Relaxed structures from a DFT study of Nb on Hf's site near the interface of amorphous HfO2 on amorphous SiO2

They can include metastable forms and reference structures, such as a clean host or a free molecule. Learned potentials proposed many of the starting structures, and made any amorphous part.

A periodic cell (Hf79NbO300Si70, charge -3, net moment 2 μB), relaxed in HSE06:
450
Lattice="11 11 0 -11 11 0 0 0 24.3671" pbc="T T T"
O -3.964 14.7 0.019
Hf -2.989 7.389 0.123
Si 8.138 13.418 0.107
Si -3.011 13.385 0.157
Hf -3.195 18.398 0.153
Hf -7.803 10.789 0.279
O 0.721 8.99 0.489
O 1.162 14.389 0.468
O 0.778 19.67 0.467
O 1.19 3.35 0.632
O 7.245 12.214 0.718
Hf -6.717 7.654 0.879
O -3.936 12.253 0.934
O -1.698 13.836 1.028
O -1.622 2.883 1.086
Hf -0.446 15.709 1.096
Hf -0.377 4.738 1.203
Hf 4.266 7.633 1.16
O -4.812 8.017 1.202
Hf -0.288 21.269 1.185
O 4.992 9.786 1.31
O -9.546 11.32 1.297
O 6.181 7.335 1.416
O -2.302 16.843 1.394
O -2.102 19.833 1.367
O -2.297 5.834 1.469
O -2.095 8.628 1.467
Hf -3.629 10.101 1.548
Hf 7.175 10.294 1.497
Hf 0.128 10.621 1.51
O 2.114 11.215 1.537
O 4.323 12.256 1.651
O -7.682 9.306 1.86
O -7.088 11.864 1.906
Hf 2.45 13.274 1.898
O -1.864 11.132 1.974
O 9.174 11.236 2.055
Hf -8.78 13.164 2.127
O 0.631 16.945 2.248
O 0.606 5.955 2.413
O 3.021 8.855 2.535
O -6.774 14.292 2.479
O 3.404 17.776 2.461
O 3.348 6.49 2.589
O 4.141 14.589 2.556
Hf -5.316 12.914 2.702
O 0.235 12.407 2.826
Hf 3.821 10.618 2.936
O -5.186 10.784 2.905
Hf 5.644 13.216 2.944
O -3.624 14.017 2.921
O 7.448 14.071 2.929
O 0.129 20.134 2.905
O 0.2 9.132 3.007
O 5.989 11.21 3.035
O 0.295 1.794 3.098
Hf -1.696 1.955 3.131
Hf -1.728 12.929 3.054
Hf -3.196 16.018 3.076
Hf -3.07 5.037 3.195
O -1.239 15.197 3.155
Hf 1.562 18.68 3.193
O -1.169 4.198 3.283
O 7.434 9.288 3.312
O 1.493 14.548 3.281
O 1.868 3.713 3.448
Hf -1.616 8.317 3.434
O -3.41 9.225 3.4
Hf -1.774 19.389 3.394
Hf 1.691 7.691 3.476
Hf -7.336 10.464 3.513
O -5.009 5.531 3.622
Hf 3.862 4.915 3.68
Hf 3.981 16.243 3.721
O -5.105 16.396 3.671
O 2.828 12.284 3.792
O -8.444 12.045 3.979
O -2.77 17.733 4.187
O -2.713 6.719 4.333
O -2.806 11.653 4.331
Hf 0.363 16.013 4.25
Hf 0.4 5.029 4.407
O 8.229 11.671 4.389
O -0.162 18.143 4.352
O -0.174 7.085 4.507
O -8.303 8.799 4.463
O 2.148 17.054 4.596
O -5.579 12.663 4.667
O 2.164 5.994 4.787
O 4.49 10.058 4.806
Hf 6.537 10.253 4.839
Hf 1.249 13.029 4.819
Hf -4.365 10.211 4.861
O 5.519 12.852 4.867
Hf 1.127 2.005 5.069
O -0.968 13.388 5.058
O 2.148 8.698 5.193
O -6.368 10.209 5.223
O -1.001 2.371 5.252
O -1.593 9.112 5.344
O 3.872 14.963 5.334
O -1.712 20.118 5.304
O -3.378 4.464 5.447
O -3.369 15.477 5.383
O -4.86 8.266 5.457
O 6.135 8.292 5.459
O 0.337 11.252 5.451
O -7.054 14.91 5.463
Hf -4.491 17.322 5.53
O 4.499 17.372 5.549
Hf -4.429 6.316 5.625
O 4.469 6.388 5.615
O -10.711 11.207 5.744
O 1.26 14.903 5.74
O 1.286 3.864 5.88
Hf -1.705 11.376 6.008
O -0.825 16.328 5.958
O -0.824 5.301 6.124
Hf -6.896 8.406 6.144
Hf 4.084 8.445 6.137
Hf 9.182 11.368 6.096
Hf -1.173 18.324 6.185
Hf -1.176 7.32 6.299
Hf -6.507 13.187 6.376
Hf 4.428 13.303 6.436
Hf -1.941 14.655 6.45
Hf -1.967 3.647 6.581
O 2.436 12.691 6.556
Hf 2.693 16.155 6.588
Hf 2.799 5.198 6.658
Hf 1.036 9.886 6.707
O -3.627 10.667 6.681
O 7.277 10.698 6.683
O -8.522 12.633 6.674
O -2.971 17.779 6.999
O -2.989 6.792 7.082
O -2.552 12.842 7.099
O 0.436 19.057 7.132
O 8.366 12.853 7.193
O 0.449 7.981 7.269
Hf 0.808 21.096 7.282
O -8.236 9.715 7.383
O 2.886 9.759 7.364
O 3.123 18.026 7.429
O 4.895 11.579 7.507
O 3.222 7.027 7.58
O -1.025 10.255 7.586
O -6.066 11.539 7.554
O -5.035 13.856 7.635
O 5.922 13.924 7.698
O 9.795 10.338 7.797
O -5.927 8.728 7.909
O 5.098 8.773 7.9
O 3.409 14.708 7.946
O 3.452 3.674 8.023
O 0.056 14.013 8.021
O 1.213 16.541 8.013
O 0.035 3.032 8.087
O 1.298 5.5 8.102
O -5.206 5.777 8.174
Hf -4.15 11.956 8.208
Hf 6.763 11.998 8.234
O -5.215 16.736 8.177
O 1.053 11.24 8.366
O -2.144 15.286 8.37
Hf 1.865 2.259 8.532
O -2.2 4.24 8.52
Hf 1.776 13.085 8.47
O -10.102 11.469 8.744
Hf 1.676 18.431 8.793
Hf 1.698 7.413 8.878
Hf -3.215 17.01 8.888
Hf -3.232 6.01 8.969
Hf -6.953 10.344 8.959
Hf 4.029 10.356 8.963
Hf -0.171 15.611 9.197
Hf -0.17 4.629 9.258
O -1.231 6.489 9.282
Hf 4.9 7.368 9.299
Hf -5.853 14.988 9.271
Hf 5.088 15.034 9.286
O -1.232 17.483 9.293
Hf -6.089 7.374 9.372
Hf -0.678 10.655 9.511
O -7.651 12.26 9.542
O 3.357 12.289 9.524
O -4.875 10.429 9.579
O 6.116 10.463 9.588
O -2.536 12.065 9.602
O 0.426 19.945 9.582
O -7.805 8.493 9.681
O 3.201 8.533 9.7
O 0.468 8.904 9.744
O 8.434 12.127 9.672
O -4.053 7.587 9.84
O 6.949 7.586 9.787
Hf 10.095 10.83 9.763
O 3.769 5.823 9.995
O 3.784 16.802 9.959
O -5.022 13.173 10.098
O 5.968 13.206 10.114
O -4.123 4.62 10.237
O -4.037 15.562 10.162
O 1.407 3.543 10.333
O 1.42 14.597 10.273
O 1.044 6.257 10.547
O 1.081 17.306 10.5
O -1.901 9.277 10.585
Hf -3 13.82 10.566
Hf 7.98 13.908 10.604
O 9.072 9.274 10.66
O 0.115 12.015 10.685
O -1.154 14.652 10.844
O -1.152 3.703 10.926
Hf -0.618 7.644 10.934
Hf -0.592 18.671 10.89
Hf 7.058 9.341 10.965
Hf -3.886 9.367 10.953
O -6.983 14.636 11.041
O 4.004 14.657 11.064
O -0.184 0.918 11.2
O -5.851 8.347 11.315
O 5.152 8.334 11.288
O -7.08 10.589 11.291
O 3.928 10.595 11.288
Hf -6.773 12.668 11.415
Hf 4.243 12.676 11.4
Hf 2.577 16.067 11.448
Hf 2.604 5.067 11.451
Hf 0.316 13.588 11.78
Hf 0.29 2.635 11.921
O -2.045 6.611 11.945
O -1.987 17.636 11.95
Si -6.795 9.31 12.226
Si 4.196 9.294 12.197
O -3.66 10.844 12.205
O 7.326 10.85 12.191
O 2.398 12.885 12.321
O -8.608 12.885 12.393
O -3.089 13.365 12.44
O 7.879 13.394 12.463
O 0.329 7.892 12.62
O 0.352 18.944 12.585
O -5.533 12.563 12.936
O 5.451 12.555 12.946
O 1.008 15.3 12.943
O 0.975 4.389 13.01
O 3.498 5.901 13.007
O -3.731 8.211 12.986
O 7.269 8.194 12.994
O -8.051 8.701 13.042
O 2.929 8.671 12.986
Si -3.978 12.158 13.068
Si 7.009 12.157 13.069
O 3.446 16.885 13.056
Si -2.623 7.049 13.355
O 5.205 9.713 13.432
Si -2.586 18.064 13.353
O -5.795 9.749 13.457
O 0.282 12.806 13.638
O 0.341 1.968 13.823
Si 1.825 12.4 13.78
O 1.99 10.836 13.949
Si -9.169 12.392 13.864
O -9.187 10.807 13.954
Si -4.831 8.664 14.142
Si 0.062 18.603 14.119
O -3.323 5.852 14.172
Si 0.036 7.629 14.165
Si 6.177 8.66 14.157
O -1.371 15.133 14.24
O -3.27 16.874 14.197
O -1.57 7.798 14.342
Si 2.308 9.334 14.342
O -1.533 18.811 14.34
Si 4.334 6.041 14.362
O -5.641 7.303 14.381
O 5.377 7.298 14.445
Si -8.723 9.35 14.379
Si 0.221 15.539 14.376
Si 4.322 17.038 14.389
O -1.36 4.201 14.466
Si 0.242 4.603 14.474
O -3.528 11.894 14.602
O 7.447 11.89 14.608
O -5.911 15.617 14.589
O 5.058 15.606 14.637
O 0.412 17.117 14.598
O 0.41 6.181 14.73
O 0.967 8.68 14.95
O 2.714 13.153 14.881
O -8.158 12.969 14.962
O 1.005 19.576 14.983
Si -2.576 15.755 15.142
Si -2.647 4.833 15.239
O -3.952 9.355 15.309
O 7.075 9.367 15.306
O 3.407 9.297 15.518
O -7.655 9.419 15.588
O 3.44 6.263 15.709
O -3.8 3.826 15.809
O 0.818 3.929 15.822
Si -3.379 10.827 15.777
Si 7.739 10.815 15.753
O -3.765 14.826 15.758
O 0.684 14.853 15.763
O 3.55 17.329 15.805
Si -5.379 14.929 15.957
Si 5.575 14.865 15.987
O 9.322 10.882 16.16
O 4.896 13.406 16.238
O -5.992 13.461 16.254
O -1.864 10.861 16.371
Si -7.511 12.957 16.432
Si 3.335 12.978 16.357
O -1.808 16.401 16.405
O -2.073 5.705 16.475
O 0.433 1.447 16.75
O 0.233 12.444 16.837
O 3.015 11.495 16.872
Si 3.385 9.941 16.994
O -4.313 11.248 17.023
Si 1 2.954 17.082
Si -7.624 9.924 17.113
O 7.02 11.207 17.134
O -7.689 11.522 17.129
Si 0.845 13.947 17.084
Si 4.121 6.176 17.178
O -5.953 15.832 17.193
Si 4.348 17.2 17.218
Si 10.143 11.646 17.341
O 5.017 15.718 17.263
O 2.594 2.931 17.362
O -5.349 7.152 17.352
O 2.445 13.904 17.351
O 5.158 7.378 17.486
Si -1.035 11.676 17.507
O 4.83 9.947 17.612
O -6.218 9.571 17.769
O 2.419 9.053 17.921
Si -2.14 16.736 17.941
O -8.681 9.115 18.026
O -3.527 17.489 17.983
O -1.721 1.784 18.126
Si -2.018 5.758 18.079
Si -4.854 10.283 18.178
Si 6.224 10.342 18.222
O -1.917 12.85 18.219
O 2.968 6.409 18.287
O 0.267 3.439 18.441
O 0.105 14.498 18.424
O 3.331 17.622 18.389
O -3.868 9.033 18.454
O -0.973 17.662 18.516
O -0.402 21.592 18.482
O -2.208 4.266 18.625
O -0.68 6.488 18.588
Si 6.358 7.447 18.573
Si -4.448 7.531 18.64
O 6.956 8.948 18.595
O -3.216 6.555 18.733
O -0.596 10.688 18.713
O -2.327 15.382 18.788
Si -1.219 3.067 18.979
Si 2.617 7.849 18.994
Si -1.358 14.134 19.049
Si 2.597 18.901 19.08
O -5.072 11.137 19.509
O 6.024 11.224 19.537
O 1.221 18.356 19.632
O 1.26 7.688 19.783
Si -0.26 7.257 19.948
Si -0.351 18.246 19.875
O 5.904 6.944 20.037
O -5.219 7.334 20.032
Si 10.057 10.294 19.985
O 3.738 8.309 20.056
O 8.57 10.859 20.125
O -1.09 8.62 20.227
Si -1.102 10.23 20.192
O -0.942 19.709 20.21
O -7.515 8.475 20.321
O -2.623 10.703 20.448
O -1.267 2.891 20.588
Si 7.168 11.457 20.647
Si -4.021 11.454 20.679
O -3.813 13.037 20.718
O -1.363 13.858 20.652
O 7.288 13.051 20.809
Si 4.744 7.502 21.048
O 0.011 0.044 21.063
Si -6.349 7.671 21.121
O -0.684 17.254 21.104
O -0.416 6.261 21.21
O -0.188 10.919 21.332
Si -2.568 2.892 21.562
Si -2.693 13.806 21.589
O 3.898 6.275 21.68
O 3.952 17.337 21.684
O -3.198 4.343 21.873
O -3.29 15.253 21.912
O 6.785 10.762 22.005
O 5.397 8.512 22.096
O -4.703 11.002 22.052
O -5.617 8.545 22.279
O 1.094 12.998 22.409
O 0.916 18.627 22.482
Si -10.577 11.399 22.578
O 5.215 15.261 22.623
O 0.972 1.935 22.654
O 1.118 7.679 22.704
Si 0.567 11.462 22.658
O 2.595 15.241 22.705
O -5.878 15.251 22.737
Si -0.477 17.719 22.656
O 2.558 4.175 22.847
Si -0.24 6.755 22.756
Si 3.91 16.2 22.845
Si 3.833 5.23 22.934
Si 5.773 9.897 22.949
O -9.292 10.342 22.938
O 1.854 10.4 22.856
O -2.503 13.019 23.008
O 8.775 13.192 22.984
Si -4.274 4.633 23.063
Si -4.93 9.79 23.062
Si -4.351 15.625 23.087
O -1.548 7.563 23.183
O -1.681 18.59 23.2
O -4.184 17.169 23.346
Si 1.948 13.94 23.429
O -4.176 6.159 23.483
Si 1.563 19.707 23.45
Si 1.94 2.874 23.583
Si 1.685 8.892 23.609
O 10.366 10.985 23.692
O -0.271 16.465 23.662
O -0.133 5.515 23.798
O -7.863 8.622 23.794
O -3.557 9.403 23.834
O 6.963 9.303 24.04
O -0.225 11.41 24.037
O 3.237 8.768 24.055
O 3.043 12.982 24.12
O -7.964 12.845 24.194
O 3.865 6.065 24.294
O -5.875 10.317 24.259
Nb 3.769 10.907 24.332
O 7.117 14.684 24.329
O 3.972 16.959 24.26

A periodic cell (Hf79NbO300Si70, charge -4, net moment 1 μB), relaxed in HSE06:
450
Lattice="11 11 0 -11 11 0 0 0 24.3671" pbc="T T T"
O -3.892 14.864 0.044
Hf -2.976 7.397 0.141
Nb 3.851 10.83 0.104
Si 8.193 13.418 0.083
Si -3.031 13.446 0.157
Hf -7.786 10.776 0.281
O 0.78 19.655 0.396
O 1.211 14.351 0.457
O 1.204 3.347 0.635
O 0.719 8.985 0.55
O 7.331 12.184 0.63
Hf -6.714 7.631 0.891
O -3.999 12.337 0.908
O -1.683 13.845 0.974
O -1.591 2.889 1.092
Hf -0.369 15.694 1.057
O -2.105 16.912 1.098
Hf -0.373 4.73 1.222
Hf 4.371 7.543 1.215
O -4.814 7.987 1.205
Hf -0.281 21.228 1.175
O -9.538 11.289 1.311
O -2.079 19.819 1.308
O -2.285 5.807 1.432
O 6.382 6.778 1.444
O -2.106 8.631 1.511
O 5.181 9.525 1.515
Hf 7.182 10.306 1.469
Hf 0.105 10.649 1.53
Hf -3.605 10.14 1.564
O 2.082 11.234 1.566
O 4.367 12.219 1.704
O -7.654 9.299 1.848
O -1.91 11.199 1.939
O -7.097 11.857 1.907
Hf 2.491 13.263 1.911
O 9.21 11.227 2.045
Hf -8.79 13.143 2.126
O 0.649 16.949 2.248
O 0.599 5.972 2.445
Hf -3.515 16.236 2.449
O 2.991 8.79 2.494
O -6.828 14.264 2.472
O 3.386 17.769 2.47
O 3.39 6.448 2.585
O 4.129 14.578 2.564
Hf -5.317 12.94 2.683
O -3.7 14.159 2.803
Hf 3.798 10.567 2.875
O -5.185 10.807 2.879
O 0.165 12.396 2.878
O 7.451 14.034 2.918
O 0.111 20.056 2.876
O 0.182 9.148 3.047
Hf 5.634 13.207 3.032
O -1.279 15.24 3.015
O 0.301 1.783 3.105
Hf -1.688 1.93 3.12
Hf -3.091 5.009 3.141
O 6.084 11.244 3.053
Hf -1.748 13.056 3.053
Hf 1.552 18.623 3.232
O -1.175 4.211 3.293
O 7.458 9.226 3.251
O 1.471 14.539 3.274
Hf -1.786 19.277 3.344
Hf 1.671 7.679 3.444
O -3.378 9.312 3.444
O 1.834 3.697 3.47
Hf -1.624 8.335 3.484
Hf -7.358 10.458 3.503
O -5.035 5.499 3.572
Hf 3.796 4.861 3.711
Hf 3.945 16.227 3.727
O -5.183 16.275 3.652
O 2.823 12.277 3.83
O -2.895 17.551 3.89
O -8.431 12.059 3.994
O -2.767 6.73 4.223
Hf 0.251 15.976 4.222
O -2.815 11.739 4.343
Hf 0.373 5.045 4.446
O 8.285 11.626 4.378
O -0.221 18.098 4.374
O -8.313 8.803 4.466
O -0.196 7.09 4.573
O 2.096 17.041 4.598
O -5.522 12.637 4.673
O 2.16 5.982 4.787
O 4.559 9.983 4.758
Hf 6.586 10.163 4.806
Hf -4.399 10.313 4.85
Hf 1.243 13.043 4.831
O 5.5 12.916 4.937
O -0.991 13.476 5.04
Hf 1.129 2.033 5.066
O 2.169 8.664 5.159
O -6.406 10.248 5.224
O -1.006 2.402 5.254
O 3.807 14.978 5.342
O -1.786 19.995 5.264
O -3.392 4.492 5.4
O 6.173 8.226 5.433
O -4.874 8.332 5.419
O -1.563 9.106 5.412
Hf -4.451 17.21 5.375
Hf -4.421 6.384 5.514
O 0.335 11.272 5.495
O -7.096 14.845 5.483
O 4.513 17.406 5.505
O 4.501 6.31 5.631
O -10.724 11.22 5.715
O 1.192 14.926 5.736
O 1.272 3.877 5.907
O -3.618 15.43 5.875
O -0.933 16.328 5.935
Hf -1.69 11.37 6.004
Hf -6.895 8.418 6.141
Hf 4.158 8.404 6.104
Hf 9.175 11.402 6.108
O -0.838 5.318 6.173
Hf -1.152 18.333 6.253
Hf -1.137 7.343 6.403
Hf -6.503 13.129 6.356
Hf 4.365 13.346 6.489
Hf -1.985 14.655 6.525
Hf -2.012 3.676 6.551
Hf 1.134 9.832 6.631
O 2.381 12.736 6.633
Hf 2.615 16.157 6.589
Hf 2.811 5.204 6.682
O -3.624 10.667 6.672
O 7.292 10.694 6.669
O -8.53 12.62 6.684
O -3.027 6.798 7.038
O -2.987 17.813 6.985
O 0.461 19.121 7.139
O 3.008 9.828 7.191
O -2.499 12.803 7.155
O 8.34 12.88 7.173
O 0.505 8.002 7.333
Hf 0.839 21.155 7.266
O -8.222 9.734 7.399
O 3.088 18.041 7.398
O 4.915 11.605 7.462
O 3.209 7.047 7.575
O -1.048 10.283 7.639
O -6.05 11.506 7.561
O -5.035 13.768 7.658
O 5.9 13.949 7.732
O 9.817 10.345 7.779
O -5.932 8.72 7.917
O 5.125 8.755 7.894
O 3.453 3.695 8.047
O 3.402 14.787 7.962
O 1.139 16.604 7.995
O 0.018 3.021 8.101
O 1.296 5.486 8.118
O 0.067 14.043 8.057
O -5.256 5.804 8.236
Hf -4.11 11.907 8.23
Hf 6.753 12.008 8.204
O 5.662 5.718 8.359
O 1.173 11.068 8.36
O -2.124 15.29 8.449
Hf 1.858 2.297 8.537
O -2.235 4.248 8.501
Hf 1.677 12.991 8.588
O -10.091 11.489 8.758
Hf -3.259 17.015 8.847
Hf 1.679 18.472 8.796
Hf -3.281 6.013 8.934
Hf 4.007 10.404 8.882
Hf 1.751 7.35 8.997
Hf -6.951 10.366 8.971
Hf -0.215 4.642 9.239
O -1.283 6.531 9.202
Hf -5.797 14.877 9.229
Hf -0.173 15.649 9.224
Hf 4.854 7.407 9.313
Hf 5.053 15.062 9.295
O -1.277 17.518 9.285
Hf -6.085 7.405 9.405
Hf -0.595 10.607 9.501
O -7.635 12.3 9.546
O 3.395 12.341 9.51
O 3.177 8.677 9.625
O -4.862 10.409 9.58
O 6.092 10.484 9.564
O 0.418 19.967 9.602
O -7.805 8.528 9.697
O -2.523 12.057 9.654
O 8.428 12.132 9.651
O 6.928 7.583 9.797
O 0.482 8.85 9.826
Hf 10.094 10.838 9.752
O -4.045 7.596 9.864
O 3.747 16.856 9.988
O 3.381 6.151 10.067
O 5.962 13.217 10.139
O -4.13 4.629 10.241
O -5.01 13.136 10.152
O -4.022 15.521 10.15
O 1.379 3.53 10.341
O 1.438 14.659 10.303
O 0.293 12.175 10.402
O 1.048 17.327 10.493
O 0.852 6.161 10.58
O -1.888 9.304 10.609
O 9.05 9.293 10.644
Hf -2.974 13.819 10.586
Hf 7.953 13.91 10.591
O -1.182 3.715 10.911
Hf -0.68 7.604 10.935
Hf 7.033 9.358 10.931
O -1.138 14.655 10.889
Hf -0.619 18.687 10.88
Hf -3.869 9.384 10.969
O -6.986 14.736 10.966
O 4.002 14.691 11.097
O -0.197 0.915 11.208
O -5.847 8.393 11.339
O 5.121 8.367 11.284
O -7.063 10.649 11.312
O 3.92 10.643 11.321
Hf -6.789 12.734 11.425
Hf 4.272 12.697 11.403
Hf 2.514 5.078 11.473
Hf 2.574 16.105 11.457
Hf 0.351 13.603 11.759
Hf 0.244 2.646 11.91
O -2.102 6.597 11.97
O -1.993 17.64 11.958
Si 4.183 9.331 12.204
Si -6.791 9.362 12.241
O 7.29 10.85 12.182
O -3.7 10.864 12.227
O 2.406 12.888 12.316
O -8.617 12.952 12.407
O -3.096 13.379 12.467
O 7.9 13.381 12.456
O 0.305 7.858 12.613
O 0.337 18.957 12.579
O 0.919 4.406 13.009
O 3.451 5.88 13.031
O -3.745 8.237 13.01
O 7.249 8.198 12.989
O -8.058 8.737 13.03
O 2.923 8.669 12.982
O -5.557 12.613 12.955
O 5.462 12.589 12.97
O 0.993 15.278 12.964
Si -4.005 12.185 13.083
Si 7.013 12.161 13.069
O 3.417 16.916 13.09
Si -2.652 7.062 13.38
Si -2.603 18.075 13.352
O 5.186 9.723 13.452
O -5.811 9.786 13.492
O 0.264 12.722 13.566
O 0.318 1.99 13.823
Si 1.822 12.383 13.759
O -9.228 10.828 13.902
Si -9.192 12.416 13.858
O 2.032 10.832 13.963
Si 0.046 18.617 14.11
O -3.355 5.88 14.216
Si 0.023 7.625 14.162
Si -4.846 8.694 14.161
Si 6.159 8.658 14.154
O -1.385 15.133 14.247
O -3.283 16.883 14.199
Si 2.316 9.321 14.348
O -1.548 18.823 14.341
Si 4.309 6.039 14.365
O -5.66 7.335 14.397
O 5.354 7.296 14.435
O -1.581 7.807 14.351
Si -8.752 9.383 14.356
Si 0.202 15.551 14.384
Si 4.309 17.066 14.409
O -1.393 4.218 14.488
Si 0.21 4.61 14.481
O -3.555 11.915 14.619
O 7.46 11.876 14.604
O -5.925 15.621 14.594
O 5.047 15.632 14.647
O 0.397 17.129 14.592
O 0.389 6.184 14.755
O 0.959 8.684 14.935
O 2.663 13.17 14.875
O -8.175 12.94 14.978
O 0.992 19.592 14.971
Si -2.593 15.761 15.14
Si -2.672 4.852 15.267
O -3.961 9.376 15.33
O 7.057 9.355 15.311
O 3.405 9.268 15.535
O -7.69 9.48 15.569
O 3.425 6.264 15.718
O -3.817 3.831 15.823
O 0.804 3.916 15.809
Si -3.379 10.847 15.787
Si 7.725 10.802 15.755
O -3.778 14.833 15.762
O 0.664 14.86 15.77
O 3.556 17.351 15.837
Si -5.391 14.937 15.96
Si 5.557 14.866 15.985
O 9.308 10.855 16.171
O 4.876 13.405 16.206
Si 3.316 12.976 16.336
O -6 13.468 16.254
O -1.857 10.87 16.362
Si -7.515 12.959 16.441
O -1.825 16.407 16.402
O -2.093 5.722 16.504
O 0.426 1.429 16.747
O 3.007 11.487 16.84
O 0.235 12.446 16.834
Si 3.377 9.937 17.002
Si 0.988 2.942 17.067
Si -7.608 9.94 17.103
O 6.995 11.207 17.129
O -4.288 11.267 17.053
Si 0.842 13.949 17.085
Si 4.108 6.18 17.185
O -7.66 11.537 17.17
O -5.966 15.836 17.2
Si 4.371 17.197 17.237
Si 10.135 11.626 17.342
O 2.443 13.901 17.346
O 5 15.699 17.274
O 2.58 2.935 17.358
O -5.302 7.116 17.362
O 5.146 7.382 17.491
Si -1.031 11.677 17.507
O -6.184 9.553 17.705
O 4.806 9.962 17.657
O 2.4 9.057 17.926
Si -2.15 16.74 17.938
O -8.645 9.132 18.032
O -3.547 17.476 17.994
O -1.732 1.767 18.116
Si -2.016 5.75 18.108
Si -4.84 10.27 18.174
Si 6.218 10.346 18.237
O -1.912 12.855 18.212
O 2.952 6.412 18.291
O 0.252 3.435 18.418
O 0.112 14.495 18.432
O 3.376 17.637 18.415
O -3.849 9.024 18.45
O -0.986 17.682 18.487
O -0.408 21.58 18.488
O -2.226 4.247 18.617
O -0.668 6.457 18.622
Si 6.348 7.451 18.577
O 6.956 8.947 18.58
Si -4.425 7.524 18.658
O -0.589 10.69 18.711
O -3.191 6.555 18.794
O -2.315 15.387 18.793
Si -1.228 3.053 18.96
Si 2.604 7.854 19
Si -1.353 14.133 19.051
Si 2.628 18.917 19.083
O -5.081 11.095 19.519
O 6.047 11.215 19.563
O 1.234 18.366 19.567
O 1.254 7.696 19.801
Si -0.327 18.242 19.838
O 5.9 6.962 20.046
O -5.217 7.348 20.038
Si -0.261 7.255 19.973
Si 10.067 10.28 19.999
O 3.73 8.307 20.052
O -1.1 8.618 20.222
Si -1.086 10.23 20.198
O 8.578 10.831 20.163
O -0.921 19.692 20.216
O -7.509 8.482 20.343
O -2.606 10.719 20.441
O -1.245 2.877 20.565
Si -4.017 11.446 20.672
Si 7.176 11.433 20.693
O -3.829 13.035 20.686
O -1.37 13.84 20.651
O 7.313 13.027 20.845
O -0.59 17.206 21.045
O 0.033 0.037 21.058
Si 4.734 7.516 21.058
Si -6.339 7.674 21.14
O -0.402 6.277 21.247
O -0.16 10.899 21.334
Si -2.532 2.891 21.555
Si -2.716 13.804 21.567
O 3.903 6.27 21.682
O 3.971 17.334 21.694
O -3.163 4.345 21.842
O -3.281 15.266 21.87
O 6.784 10.74 22.047
O 5.352 8.542 22.099
O -4.678 11.001 22.054
O -5.595 8.55 22.287
O 1.179 12.927 22.422
O 1.023 18.62 22.406
O 0.991 1.936 22.646
Si -10.551 11.397 22.574
O 5.263 15.268 22.609
Si -0.334 17.668 22.59
Si 0.618 11.402 22.675
O 2.652 15.191 22.695
O -5.836 15.256 22.732
Si -0.21 6.748 22.8
O 1.174 7.624 22.793
Si 3.942 16.178 22.845
O 2.589 4.166 22.855
Si 3.86 5.222 22.93
O -9.256 10.347 22.917
O 1.861 10.31 22.881
O -2.134 2.223 22.971
Si -4.227 4.639 23.044
Si 5.732 9.907 23
O -2.582 13.046 23
Si -4.319 15.702 23.037
Si -4.911 9.796 23.073
O -1.555 18.566 23.081
O -1.505 7.576 23.232
O -4.16 17.262 23.181
Si 2.025 13.884 23.438
Si 1.607 19.707 23.41
O -4.129 6.168 23.459
Si 1.954 2.869 23.588
O -0.104 16.438 23.593
Si 1.72 8.853 23.701
O 10.393 10.976 23.684
O -0.127 5.482 23.81
O -7.828 8.624 23.789
O -3.543 9.412 23.854
O 6.953 9.208 24.036
O -0.214 11.389 24.033
O 3.266 8.695 24.186
O -7.96 12.834 24.198
O 3.122 12.965 24.164
O 3.934 6.038 24.3
O -5.857 10.343 24.256
O 7.174 14.687 24.302
O 3.992 16.938 24.261
Hf -3.053 18.43 24.342
